Computed values

DFT-HSE06 predicts that P at the O position (P_{O}) (next to 3 Nb) in R-Nb2O5 (1 out of 30) (remark: doubtful: the result may have an error that comes from the set-up or the analysis) has a mean distance from the doped site to its 3 nearest neighbours of 2.494 Å.
DFT-r2SCAN predicts that As at the O position (As_{O}) in columbite TiO2 (1 out of 32) (remark: doubtful: a label or description may not fit the structure that was computed) has a mean distance from the doped site to its 3 nearest neighbours of 2.253 Å.
DFT-r2SCAN gives Al at the O position (Al_{O}) (site 2 of 2) in SrNi4O8 (space group R-3m, #166) (1 out of 16) a mean distance from the doped site to its 3 nearest neighbours of 1.756 Å and a change in volume per atom of -4.269 %.
r2SCAN+rVV10 gives Ta substituting for Sn (3-fold site) in Sn3O4 (space group P21/c) (1 in 12) a mean distance from the doped site to its 3 nearest neighbours of 1.875 Å and a change in volume per atom of 5.374 %.
r2SCAN+D3(BJ) predicts that Sn at the Se position (Sn_{Se}) (site 1 of 4) in 4Ha-TaSe2 (1 out of 32) has a mean distance from the doped site to its 3 nearest neighbours of 2.736 Å.
DFT-r2SCAN predicts that P at the O position (P_{O}) (site 1 of 4) in YIrO4 (space group P21/c, #14) (1 out of 32) has a mean distance from the doped site to its 3 nearest neighbours of 1.822 Å and a change in volume per atom of 2.479 %.
r2SCAN+rVV10 gives Fe at the Te position (Fe_{Te}) (site 3 of 3) in monoclinic As2Te3 (1 out of 18) a mean distance from the doped site to its 3 nearest neighbours of 2.526 Å and a change in volume per atom of -3.087 %.
r2SCAN+D3(BJ) predicts that Bi at the Se position (Bi_{Se}) (site 2 of 6) in ordered In1.5Al0.5Se3 (space group Cm, #8) (1 out of 18) has a mean distance from the doped site to its 3 nearest neighbours of 2.965 Å and a change in volume per atom of 0.247 %.
DFT-r2SCAN predicts that Br at the O position (Br_{O}) (site 4 of 6) in TaNbO5 (space group P2/m, #10) (1 out of 20) has a mean distance from the doped site to its 3 nearest neighbours of 2.728 Å and a change in volume per atom of 6.686 %.
DFT-r2SCAN gives Al at the Cr position (Al_{Cr}) in hexagonal Cr2N (1 out of 18) (remark: doubtful) a mean distance from the doped site to its 3 nearest neighbours of 1.977 Å.
DFT-r2SCAN gives Ca at the Li position (Ca_{Li}) in LiRuO3 (space group R-3c, #167) (1 out of 8) (remark: doubtful: the cell's symmetry or starting geometry may have kept it from a lower structure) a mean distance from the doped site to its 3 nearest neighbours of 2.166 Å.
rVV10 predicts that Sb at the Se position (Sb_{Se}) in Nb3WSeTe7 (space group Cm, #8) (1 out of 4) has a mean distance from the doped site to its 3 nearest neighbours of 2.810 Å.
DFT-r2SCAN predicts that In substituting for Pb (site 2 of 2) in Pb2TiSnO6 (space group R3) (1 in 8) (remark: doubtful: a label or description may not fit the structure that was computed) has a mean distance from the doped site to its 3 nearest neighbours of 2.084 Å and a change in volume per atom of -3.643 %.
DFT-r2SCAN gives Te at the Sb position (Te_{Sb}) in Ca2Au2PSb (space group P3m1, #156) (1 out of 9) a mean distance from the doped site to its 3 nearest neighbours of 2.989 Å and a change in volume per atom of -0.585 %.
DFT-r2SCAN predicts that Hg at the Zn position (Hg_{Zn}) in FeZnO3 (space group R-3, #148) (1 out of 8) (remark: doubtful: the cells may differ in a second way, such as a distortion that only some of them made, so their differences needn't come from the stated change) has a mean distance from the doped site to its 3 nearest neighbours of 2.179 Å.
DFT-PBEsol predicts that N at the S position (N_{S}) in KGdS2 (space group R-3m, #166) (dopant: N, 7.14%) (remark: doubtful: the differences between the cells may be largely numerical noise or rounding) has a mean distance from the doped site to its 3 nearest neighbours of 2.247 Å.
rVV10 predicts that Bi substituting for Te in AuTeH (space group P-1) (1 in 12) has a mean distance from the doped site to its 3 nearest neighbours of 2.803 Å and a change in volume per atom of 0.703 %.
DFT-r2SCAN predicts that N at the O position (N_{O}) (site 2 of 6) in MoW2O8 (space group Amm2, #38) (dopant: N, 12.5%) (remark: doubtful: the result may have an error that comes from the set-up or the analysis) has a mean distance from the doped site to its 3 nearest neighbours of 2.026 Å.
DFT-r2SCAN gives Hg at the B position (Hg_{B}) in RbZn2BO3Cl2 (space group R32, #155) (1 out of 4) a mean distance from the doped site to its 3 nearest neighbours of 2.067 Å and a change in volume per atom of -2.013 %.
DFT-HSE06 gives H substituting for O (next to 1 Au and 2 Mn) in MnAuO3 (space group P-1) (1 in 18) (remark: not the ground state; doubtful: the result may have an error that comes from the set-up or the analysis) a mean distance from the doped site to its 3 nearest neighbours of 2.074 Å.
DFT-HSE06 gives Au substituting for Si (site 1 of 3) in orthorhombic BaSi2 (space group Pnma) (1 in 32) (remark: doubtful: a label or description may not fit the structure that was computed) a mean distance from the doped site to its 3 nearest neighbours of 2.833 Å.
DFT-r2SCAN gives Sn substituting for Ti (site 2 of 3) in Ti3TaGa2N2 (space group P3m1) (1 in 12) (remark: doubtful: a label or description may not fit the structure that was computed) a mean distance from the doped site to its 3 nearest neighbours of 2.625 Å.
DFT-r2SCAN gives Cu at the Ag position (Cu_{Ag}) in Ag2S3 (space group Fdd2, #43) (1 out of 12) a mean distance from the doped site to its 3 nearest neighbours of 2.231 Å and a change in volume per atom of -6.094 %.
rev-vdW-DF2 gives Ga at the Ge position (Ga_{Ge}) (next to 2 Se and 1 Te) in Ge4SSe2Te (space group Pm, #6) (dopant: Ga, 25%) a mean distance from the doped site to its 3 nearest neighbours of 2.774 Å and a change in volume per atom of -3.154 %.
DFT-r2SCAN predicts that Li at the Zn position (Li_{Zn}) in MgZnGa (space group P-6m2, #187) (1 out of 12) (remark: doubtful: the cell's symmetry or starting geometry may have kept it from a lower structure) has a mean distance from the doped site to its 3 nearest neighbours of 2.486 Å.
rev-vdW-DF2 predicts that I substituting for S in Al4TeSe2S (space group P3m1) (1 in 4) (remark: doubtful: the cell, or its vacuum, may be too small for this result) has a mean distance from the doped site to its 3 nearest neighbours of 2.913 Å.
DFT-HSE06 gives Cl substituting for S in CsAu3S2 (space group P-3m1) (1 in 12) a mean distance from the doped site to its 3 nearest neighbours of 3.166 Å and a change in volume per atom of 1.940 %.
r2SCAN+D3(BJ) gives In at the B position (In_{B}) (site 3 of 3) in AlBN2 (space group Imm2, #44) (dopant: In, 12.5%) a mean distance from the doped site to its 3 nearest neighbours of 2.102 Å and a change in volume per atom of -3.392 %.
DFT-HSE06 gives Si substituting for C (site 2 of 2) in BaCaC2O6 (space group P21/m) (1 in 8) (remark: doubtful: the cells may differ in a second way, such as a distortion that only some of them made, so their differences needn't come from the stated change) a mean distance from the doped site to its 3 nearest neighbours of 1.591 Å.
DFT-r2SCAN gives B substituting for O (site 1 of 2) in BaNi4O8 (space group R-3m) (1 in 16) (remark: doubtful: a label or description may not fit the structure that was computed) a mean distance from the doped site to its 3 nearest neighbours of 1.382 Å.
r2SCAN+D3(BJ) predicts that As at the Te position (As_{Te}) (site 2 of 3) in monoclinic TaTe2 (space group C2/m, #12) (1 out of 18) has a mean distance from the doped site to its 3 nearest neighbours of 2.615 Å.
DFT-r2SCAN predicts that Pb at the Bi position (Pb_{Bi}) in ZnBi2O4 (space group C2/m, #12) (1 out of 8) (remark: doubtful: the cell's symmetry or starting geometry may have kept it from a lower structure) has a mean distance from the doped site to its 3 nearest neighbours of 2.271 Å.